First-principles data

* Pt4Cu3Al (C2/m), Au at the Pt position, 1 of 16 replaced: r2SCAN+rVV10 density of states within about 0.4 eV of the Fermi level 0.384 states/eV per atom